DFT results

1. copper impurity at the CSL Σ9 (114)[1-10] symmetric tilt boundary in fcc iridium, energetically preferred site, 1.25 nm² of boundary area per solute atom: r²SCAN r_min(Cu–Ir) measured from the solute 2.57 Å, Bader partial charge of the Cu impurity atom 0.36 e, Voronoi volume of the Cu solute 14.9 Å³